1. InGaZnO4 (R3m) with Sb on 25% of the Zn sites (3.1×10²¹ cm⁻³), crystal with Ga and Zn in separate layers, periodic array of neutral dopants, at the undoped r2SCAN lattice, site symmetry 1, no spin-orbit coupling: HSE06 on r²SCAN geometries (remark: not checked against measurements; the host is distorted throughout the cell; another form is close in energy, and other methods may prefer it; the valence band edge is ill-defined) computed centroid of the Sb s-derived gap state above the VBM 1.27 eV, computed Sb-s impurity band bottom relative to EV 0.96 eV, computed maximum energy of the Sb s-like band in the gap above the valence band edge 1.40 eV, occupation of the in-gap Sb s state 100 %, Sb-projected weight of the Sb s-derived gap state 32 %